At the LAK on r2SCAN geometries level, an O atom (bonded to 2 Ga and 1 Zn; 3.93 Å from the defect) at interstitial H (charge +1; as a hydroxyl; nearest metals Zn at 2.4 Å, Zn at 2.5 Å, Zn at 2.5 Å, Ga at 3.0 Å and Zn at 3.0 Å) in amorphous Ga-Zn-O with Ga:Zn = 1:1 (remark: such values missed their lab check; a learned potential made the glass) shows a ¹⁷O quadrupole coupling constant (C_Q) of 4.89 MHz.
At the r2SCAN-D4//ωB97X-D3(BJ) level, gaseous MgCp(OtBu) (name: (tert-butoxo)(cyclopentadienyl)magnesium) (remark: not checked against measurements; the ion is at best metastable) shows an adiabatic electron affinity (AEA) of 0.17 eV and an anion vertical electron detachment energy (VEDE) of 0.93 eV.
At the HSE06 on r2SCAN geometries level, an O atom (bonded to 2 In and 2 Zn; 3.12 Å from the defect) at interstitial H (charge -1; as a hydroxyl; nearest metals In at 2.2 Å, Zn at 2.3 Å, Zn at 2.3 Å, Zn at 2.5 Å and Zn at 2.8 Å) in amorphous In-Zn-O with In:Zn = 1:1 (remark: such values missed their lab check; a learned potential made the glass; it may ionize in a larger cell; metals trap two of the electrons, and in HSE06 such forms are almost never as stable as charge +1) shows a ¹⁷O quadrupole coupling constant (C_Q) of 3.89 MHz.
According to PBEsol on r2SCAN geometries, vacancy-mediated migration of tungsten in RhSi in #62 (substitutional on the Rh site, paired with a Rh vacancy, b < a < c setting, chemical potentials limited by the elemental phases or spontaneous vacancy formation, competing compounds neglected) (remark: the same calculation in r2SCAN missed its lab check; an upper bound; diffusion in real samples may be far faster) has an activation energy of diffusion with equilibrium vacancies, Rh-rich of 5.40 eV and an activation energy of diffusion with equilibrium vacancies, Si-rich of 3.63 eV.
According to HSE06 on r2SCAN geometries, an H atom (of a hydroxyl; nearest O at 0.986 and 1.83 Å; its O has In at 2.21 Å (which has 6 O), In at 2.23 Å (5 O)) at an O vacancy holding two H (charge +2; as one H on metal and a hydroxyl; the missing O was bonded to 4 In; nearest metals In at 1.9 Å, In at 2.0 Å, In at 2.4 Å, In at 2.6 Å and In at 3.3 Å) in amorphous In-Zn oxide (In:Zn = 2:1) (remark: such values missed their lab check, which had only other elements; a learned potential made the glass; includes a lasting rearrangement of the glass) has a C_Q (e²qQ/h) of ²H of 0.232 MHz and a quadrupolar asymmetry of 0.09.
According to RPBE on r2SCAN+rVV10 geometries, a wurtzite-phase Al<sub>0.67</sub>Sc<sub>0.33</sub>N(0001) layer between two tungsten (110) contacts held at the same potential (8 cation planes thick, ordered alloy with zigzag chains of the rarer cation, bcc W strained to fit the film, abrupt single-domain model, with 1 N added for each outermost cation at its top interface) (remark: not checked against measurements; an electrode reconstructed) has a Φ<sub>Bn</sub>(P↑) − Φ<sub>Bn</sub>(P↓), averaged over both interfaces of -0.35 eV and an energy asymmetry between the polar states, E(P<sub>up</sub>) − E(P<sub>down</sub>) of -2.06 J m-2.
At the LAK on r2SCAN geometries level, an In atom (neighbours O at 2.04, 2.09, 2.12, 2.16 and 2.17 Å; nearest metal Zn at 3.00 Å; 3.94 Å from the defect) at an O vacancy holding one H (charge 0; as H on metal; the missing O was bonded to 3 In and 1 Zn; nearest metals Zn at 1.9 Å, In at 2.0 Å, In at 2.3 Å, In at 2.6 Å and Zn at 3.7 Å) in amorphous In-Ga-Zn-O (In:Ga:Zn = 1:1:2) (remark: a learned potential made the glass; it may ionize in a larger cell; this form is never the stable one in HSE06) shows a N<sub>s</sub>↑ − N<sub>s</sub>↓ in the atom's PAW sphere of 0.006 electrons, a l = 1 projected spin population in the atom's PAW augmentation sphere of 0.005 electrons and an atomic d spin population ρ<sub>d</sub> within the PAW radius of 0.001 electrons.
According to CCSD(T)//ωB97X-D3(BJ), the gas-phase ion-pair formation e⁻ + SiBr(NMe2)2 → Si(NMe2)2⁺ + Br⁻ + e⁻ (remark: not checked against measurements) has a thermochemical onset at 0 K of 6.41 eV.
According to r2SCAN+rVV10, the etch step (*N)2(*NH)TiF + HF(g) → (*N)2TiF2···*NH2 (HF adding across the Ti-N back bond (to *NH); Ti in place of the reacting Si atom) on β-Si<sub>3</sub>N<sub>4</sub>(0001) surface with 6.0 NH<sub>2</sub> groups and 6.0 NH groups per nm² (1.50 nm² slab model) has a ΔZPE‡ (relative to the adsorbed state) of 0.01 eV, a ZPE(TS) − ZPE(separated reactants) of 0.06 eV, a vibrational zero-point correction to ΔE<sub>ads</sub> of the unreacted molecule of 0.05 eV and a ZPE correction to the reaction energy (separated reactants → product) of 0.15 eV.
At the PBE0-D3(BJ)/SMD//B3LYP-D4 with no outer waters level, the aqueous equilibrium [Hg(C3H4N2)(H2O)5]²⁺ + C3H4N2 ⇌ [Hg(C3H4N2)2(H2O)2]²⁺ + 3 H2O (ligand, in any protonation state: imidazole) (remark: the same calculation in ωB97M-V/SMD missed its lab check; the method's mean absolute error on like measurements is 10.0 log units) shows a log stability constant (log₁₀ K) at 25 °C of 13.4.
At the PBEsol (partly with r2SCAN force constants) + T-matrix and Boltzmann transport level, interstitial As in MgO in Fm-3m (charge -1, no free-carrier scattering, 1e20 defects/cm³) (remark: the same calculation in r2SCAN missed its lab check on dopants that give free carriers; the defect's scattering is probably a little low) shows a lattice thermal conductivity κ<sub>L</sub> at 300 K with the defect modeled as a massless force-constant perturbation of 28.7 W/(m K).
According to HSE06 at r2SCAN's lattice, B on C's site next to B on C's site in C in Fd-3m (charge 0, D3d symmetry, atom: one of the defect's two B, with 3 C and 1 B as neighbours) has a highest local vibrational mode (LVM) frequency with only this atom allowed to move of 1054 cm-1.